DFT results

In4GaAsSb4 (space group Imm2), (001) biaxial strain, ε∥ = +1.6%, ε⊥ = 0 by r²SCAN => mean in-plane stress, positive in tension 1.562 GPa
Sr3Ga3Ge2TaO14 (space group P321), (0001) biaxial strain, ε∥ = +3%, ε⊥ = 0 by PBEsol => mean in-plane stress, positive in tension 5.482 GPa
Ti3Cu (space group Pm-3m), -1% biaxial strain in the (110) plane by PBEsol (remark: doubtful) => mean in-plane stress, positive in tension -1.032 GPa
HgPb3Se2Te2 (space group Cmmm), -1.2% biaxial strain in the (010) plane by r²SCAN => mean in-plane stress, positive in tension -1.762 GPa
Co2Pt (space group P-3m1), +2% biaxial strain in the (0001) plane, other dimensions held by PBEsol => mean in-plane stress, positive in tension 10.86 GPa
VCoGe (space group Pnma), (001) biaxial strain, ε∥ = -2.4%, ε⊥ = 0 by r²SCAN => mean in-plane stress, positive in tension -12.49 GPa
FePt2Zn (space group P4/mmm), (001) biaxial strain, ε∥ = +2.4%, ε⊥ = 0 by LDA => mean in-plane stress, positive in tension 10.84 GPa
CaSb (space group P63/mmc), +1.5% biaxial strain in the (0001) plane by HSE06 => mean in-plane stress, positive in tension 1.257 GPa